Simulation summary

substitutional F at the O site in a-InGaZnO with In:Ga:Zn = 1:4:1, site: O, original coordination: 2 Ga (1.82, 1.83 Å) + 1 Zn (2.02 Å), Fermi level: CBM, reference states: ½F2 and ½O2; HISS (remark: a learned potential made the glass; not checked against measurements; one site in one model; it settled at another place or with other bonds; includes a lasting rearrangement of the glass); energy of formation for charge state +1 -0.07 eV
reaction Ni(CH2CHCH2)(Cp)* → Ni(CH2CHCH)(Cp)* + H* on Ni-terminated δ-Ni2Si(100) (axes b < a < c) precovered with 22.9 Ni per nm², surface cell area 1.05 nm²; rev-vdW-DF2 (remark: the barrier may be too high, as the path starts above the reactants' lowest state; the program warned about an electronic state); r(C···H) of the scissile bond in the transition structure 1.54 Å; absolute value of the transition-state imaginary frequency, frozen slab 876 cm^-1; net adsorbate charge at the transition state from Bader analysis -0.77 e; ZPE(TS) − ZPE(reactant state) -0.16 eV
CH3 on aluminum-terminated RuAl(100) with a pre-existing acetylacetonate (acac) coverage of 2.5 per nm², 1.61 nm² cell, acac: acetylacetonate; rev-vdW-DF2; net QTAIM charge on the adsorbate -0.78 e; ΔΦ (after minus before adsorption) 0.03 eV; highest adsorbate normal-mode frequency (harmonic approximation) 2985 cm^-1
amorphous In-Ga-Zn oxide (In:Ga:Zn = 3:1:1), O atom (neighbours Zn at 1.91 Å (which has 4 O), In at 2.04 Å (4 O), In at 2.11 Å (5 O); 2.33 Å from the defect) at an O vacancy (charge 0; the missing O was bonded to 2 In and 2 Zn; nearest metals Zn at 1.5 Å, In at 1.9 Å, In at 2.3 Å, Zn at 2.3 Å and Zn at 3.5 Å), 1 eV broadening, energy scale calibrated to ZnO's measured peak; r2SCAN with a full core hole (remark: not checked against measurements; a learned potential made the glass; it may ionize in a larger cell); absolute height of the 1st of 3 peaks in the oxygen K-edge absorption spectrum 1.00 Mb; σ_abs at O K-edge peak 2 of 3 0.50 Mb; oxygen K-edge X-ray absorption cross section at peak 3 of 3 0.44 Mb
the reaction Mo((CH3)3CN)2Cl2* → Mo((CH3)3CN)2Cl* + Cl* on Mo(110) precovered with 3.4 C2H5 per nm², 1.75 nm² cell; harmonic transition-state theory on r2SCAN+rVV10//rev-vdW-DF2 (remark: the same calculation in rev-vdW-DF2 missed its lab check on clean surfaces' barriers; the saddle has no imaginary mode on a rigid slab; may be too fast, as any rise to the separated fragments isn't counted); log10(reaction probability per collision from the gas) at 300 °C, site blocking by the layer ignored 0.0
short-circuited Mo(110)/Pca2_1-ZrO2(001)/Mo(110) heterostructure, 8 cation planes thick, bcc Mo strained to fit the film, abrupt single-domain model, polarization counted from cubic fluorite, with 1/2 O removed and 1/2 N added for each outermost cation at its top interface; PBEsol with a finer k-mesh on r2SCAN+rVV10 geometries (remark: not checked against measurements); energy difference between the two polarisation directions (upward minus downward) -0.15 J/m²
Ti (P63/mmc), free-standing 0.78 nm diameter [10-10] nanowire, 14 atoms per repeat; DFT-r2SCAN (remark: this method missed its lab check on elements' work functions; partly reconstructed from the ideal cut; magnetic here, unlike the bulk, perhaps spuriously); work function Φ 3.75 eV
amorphous Na2Si2O5, reaction Na-O + H2 → Na-H + H-O of one molecule with one Na-O bond, at one 2.23 Å bond picked as typical, with the attacked Na bonded to 5 O, and the leaving O to 1 Si and 3 Na at angles of 97°, 97° and 134° to the bond; r2SCAN+rVV10 (remark: not checked against measurements; a learned potential made the glass; the search is unsure in glasses with a metal); ΔE(free molecule + empty glass → pre-reaction complex) -0.16 eV